Computed values

Crystal  Space group  Case  Theory  Remark  Result
magnesia (MgO)  -  point defect Feᵢ, charge +3, 5 unpaired electrons, no free-carrier scattering  HSE06 (partly with r2SCAN force constants) + T-matrix and Boltzmann transport  the same calculation in r2SCAN missed its lab check on dopants that give free carriers; the defect's scattering is probably a little low; leaves out scattering by the defect's spin or reorientation  defect concentration for a 10% reduction in lattice thermal conductivity at room temperature 8e+18 cm^-3; defect concentration for a 50% reduction in lattice thermal conductivity at room temperature 1.2e+20 cm^-3
platinum (Pt)  No. 225  substitutional Mo on the Pt site at the 1/2⟨110⟩ 60° dislocation, Burgers vector 1/2⟨110⟩, line along ⟨110⟩, glide plane (111), one defect per 8.3 Å of line  RPBE on PBEsol geometries  the same calculation in r2SCAN missed its lab check in other metals; only the best place tried, as it's hardly bound or is repelled  segregation energy to the dislocation, sign chosen so that positive means attraction -0.04 eV